Crystal & Space group & Method & Result \\
\hline
LiGaVO4 & C2/m & r2SCAN+U & magnetic moment per atom 0.14 Bohr magnetons per atom \\
CaPt2ZnSi & P4/nmm & r2SCAN & heat of formation -0.95 eV atom⁻¹ \\
tetragonal BaNi2As2 & I4/mmm & r2SCAN & elastic tensor component C$_{11}$ 140 GPa; elastic tensor component C$_{12}$ 18.4 GPa; elastic tensor component C$_{13}$ 58.6 GPa; elastic tensor component C$_{33}$ 85.7 GPa; elastic tensor component C$_{44}$ 31.4 GPa; elastic tensor component C$_{66}$ 19.6 GPa \\
monoclinic SrAg$_{2}$GaF$_{8}$ & P2/m, no. 10 & r2SCAN & saturation magnetization 0.069 T \\
monoclinic MnAl$_{2}$Se$_{2}$S$_{2}$ & C2, no. 5 & r2SCAN & highest spin moment in any atom-centred sphere 4.24 μ_B \\
trigonal CsNbMoO$_{6}$ & P3, no. 143 & r2SCAN & Cs-site V$_{zz}$ -7.94 ×10²¹ V/m²; Cs quadrupolar asymmetry parameter η$_{Q}$ 0.00; Cs quadrupolar coupling constant C$_{Q}$ (absolute value) 0.659 MHz; highest pure quadrupole resonance frequency of cesium 0.141 MHz; Nb-site V$_{zz}$ 4.53 ×10²¹ V/m²; Nb quadrupolar asymmetry parameter η$_{Q}$ 0.00 \\
orthorhombic Sc$_{5}$As$_{4}$Te & Immm, no. 71 & r2SCAN & ε$_{2}$^inter(3 eV) 12; ε$_{2}$^inter(5 eV) 8.3 \\
trigonal CsK$_{3}$Na$_{2}$Sb$_{2}$ & P3m1, no. 156 & r2SCAN+rVV10 & electron occupation of the 5p subshell per cesium atom 6.0; occupied Cs 5p band center relative to the valence band maximum -9.44 eV; electron occupation of the 3p subshell per potassium atom 6.0; occupied K 3p band center relative to the valence band maximum -14.82 eV; electron occupation of the 5s subshell per antimony atom 1.8; occupied Sb 5s band center relative to the valence band maximum -7.37 eV \\
trigonal LaAu$_{2}$ZnAl$_{2}$ & P$\bar{3}$m1, no. 164 & r2SCAN & hyperbolic bandwidth 0.00 eV; average interband ε₂ between 800 and 2500 nm 29 \\
In2Se3 & Imm2 & r2SCAN+rVV10 & B/G ratio 1.98; speed of sound (longitudinal) 3.02 km s⁻¹; transverse elastic wave velocity v$_{t}$ 1.66 km s⁻¹; average sound velocity 1.85 km s⁻¹; characteristic Debye temperature Θ 179 K; minimum lattice contribution to the thermal conductivity 0.37 W/m-K \\
Fr2YbBr4 & I4/mmm & r2SCAN + SOC & SOC-induced valence-band spin splitting 0.00 meV; linear-in-k valence-band spin-splitting parameter 0.00 eV Å; conduction band spin-splitting energy 0.00 meV; conduction-band spin-splitting coefficient α 0.00 eV Å \\
orthorhombic Mg$_{2}$TiGeN$_{4}$ & Pmn2$_{1}$, no. 31 & HSE06 & computed E$_{gap}$ 3.98 eV \\